formula  symmetry  system  functional  remark  result
monoclinic PtIrGeSi  Pm  +1.5% biaxial strain in the (010) plane, other dimensions held  DFT (r2SCAN)  -  mean distance to the closest neighbouring atom 2.448 Å; smallest first-neighbour distance of platinum 2.436 Å; longest Pt–X distance (X = first-shell neighbor) 3.087 Å
rhombohedral Sc4PdPt2Ga  R-3m  -  LAK  doubtful: it includes the strain energy of another functional's geometry  formation energy per atom -1.04 eV per atom
tetragonal BePb4SSe4  I4/m  -  DFT (r2SCAN)  -  ρ 7.495 g/cm3; mean distance to the closest neighbouring atom 2.640 Å; length of lattice vector a 9.272 Å; c-axis length 6.112 Å; average Be-site bond length (6 nearest neighbors) 2.646 Å
trigonal CoPdAu2In  P3m1  -2% uniaxial strain along [0001]  PET-OMat-S (machine-learned potential)  -  mean atomic volume 18.5 A^3/atom
monoclinic Pb5HgS6  C2/m  -  N12  -  calculated Eg (direct) 1.137 eV
trigonal Sn3PtS6Se2  P3m1  -  HSE06+D3(BJ)  -  calculated Eg (direct) 2.184 eV
hexagonal Sr2AuCuP2  P-6m2  on the lattice of Sr2NiCuP2  PET-OMat-S (machine-learned potential)  -  C44 42.39 GPa; Poisson's ratio (Voigt–Reuss–Hill average) 0.287; longitudinal sound speed in the polycrystalline material 4.899 km s⁻¹; polycrystalline transverse sound velocity 2.677 km s⁻¹; elastic-constant Debye temperature TD 324.6 K
monoclinic Te2SeSO8  Cm  -0.8% uniaxial strain along [100]  DFT-PBEsol  -  average electron effective mass 0.50 m_0